Simulation summary

* short-circuited Mo(110)/Hf0.5Zr0.5O2(001)/Mo(110) capacitor with a polar Pca2_1 film, 8 cation planes thick, ordered alloy, bcc Mo strained to fit the film, abrupt single-domain model, polarization counted from cubic fluorite, with 1/2 N added for each outermost cation at its top interface, at the top electrode: RPBE on r2SCAN+rVV10 geometries (remark: the same calculation in r2SCAN+rVV10 missed its lab check; includes any change in the interface's bonding) change in electron Schottky barrier height on polarization reversal (P away from minus toward the electrode) -0.26 eV
* short-circuited W(110)/Hf0.5Zr0.5O2(001)/W(110) capacitor with a polar Pca2_1 film, 8 cation planes thick, ordered alloy, bcc W strained to fit the film, single domain, polarization counted from cubic fluorite, with Ga in place of all the outermost cations and 1/2 O removed for each outermost cation at its top interface, at the bottom electrode: LDA on r2SCAN+rVV10 geometries (remark: the same calculation in r2SCAN+rVV10 missed its lab check; an interface reacted; includes any change in the interface's bonding) change in electron Schottky barrier height on polarization reversal (P away from minus toward the electrode) -0.42 eV